Computed values

Task: estimate the DFT (LDA) result for TaYBr7Cl [P1] (remark: doubtful: it includes the strain energy of another functional's geometry).
Answer: ΔHf -1.68 eV per atom

Task: estimate the vdW-DF-cx result for the neutral V_{Sc} defect (site 1 of 3) in B-type Sc2O3 (30-atom supercell).
Answer: total magnetization of the cell 3 Bohr magnetons and maximum spin magnetic moment on a single atom 0.597 Bohr magnetons

Q: What does DFT-PBE give for WTeMo2O12 [Imm2] (remark: doubtful)?
A: The directionally averaged hole effective mass (harmonic mean) is 1.716 mₑ.

Q: What does PET-OMat-S (machine-learned potential) give for Y2Sc3AlN6 (yttrium scandium aluminum nitride) [Cm]?
A: The mean atomic volume is 12.3 Å³/atom.